| Crystal | Symmetry | Functional | Calculated band gap [eV] |
|---|---|---|---|
| H$_{4}$KNa$_{3}$S$_{4}$ | P1 | evGW0@r2SCAN | 5.97 |